Crystal & Space group & Method & Remark & Result \\
\hline
monoclinic NiFeF6 & P21/c & r²SCAN+U & - & maximum on-site magnetic moment 3.98 μB; saturation magnetisation μ_0M_s 0.00 T; min(E_non-FM) − E_FM -34 meV per magnetic atom \\
monoclinic MgNi2O2(BO3) & P2/m & r2SCAN & the magnetic order is undecided & maximum on-site magnetic moment 1.67 μB; saturation magnetisation μ_0M_s 0.14 T; abs(P(E_F)) 100 %; min(E_non-FM) − E_FM -1.8 meV per magnetic atom \\
Np3Rh4Ge4 & Immm & r2SCAN & - & maximum on-site magnetic moment 3.62 μB; saturation magnetisation μ_0M_s 0.00 T; abs(P(E_F)) 0.0 %; min(E_non-FM) − E_FM -101 meV per magnetic atom \\
EuBiO4 & C2/c & r²SCAN+rVV10 & - & maximum on-site magnetic moment 5.94 μB; saturation magnetisation μ_0M_s 0.00 T; min(E_non-FM) − E_FM -1 meV per magnetic atom \\
rhombohedral Ni3PtO6 & R3 & r2SCAN & - & maximum on-site magnetic moment 1.58 μB; saturation magnetisation μ_0M_s 0.00 T; min(E_non-FM) − E_FM -8 meV per magnetic atom \\
Np2Rh2Sn & P4/mbm & PBE & - & maximum on-site magnetic moment 3.18 μB; saturation magnetisation μ_0M_s 0.00 T; abs(P(E_F)) 0.0 %; min(E_non-FM) − E_FM -18 meV per magnetic atom \\
tetragonal chromium antimonate & I41md & PBE+U & - & maximum on-site magnetic moment 2.43 μB; saturation magnetisation μ_0M_s 0.00 T; min(E_non-FM) − E_FM -5 meV per magnetic atom \\
MoReCl7 & P1 & r²SCAN+U & - & maximum on-site magnetic moment 1.99 μB; saturation magnetisation μ_0M_s 0.00 T \\